[PBEsol] Sc5GaN6 (scandium gallium nitride) (space group P2/m), cell parameters taken from Sc5InN6: calculated bandgap = 0.29 eV